Simulation summary

According to r²SCAN+rVV10, the reaction [C2H5S2]* + Ru(tmm)(CO)3 → [C2H5S2]Ru(tmm)(CO)2* + CO (Ru(tmm)(CO)3 = tricarbonyl(trimethylenemethane)ruthenium) at a full inhibitor layer of 1,2-ethanedithiol (bound by ethanedithiol → C2H5S2* + ½ H2; 3.4 per nm²) on clean TiN(100) (1.78 nm² supercell) (remark: an unconfirmed saddle; its electronic state is in doubt; the reference layer relaxed to a lower form) has a reacting Ru-S distance at the transition state of 3.71 Å and a reacting Ru-C distance at the transition state of 2.95 Å.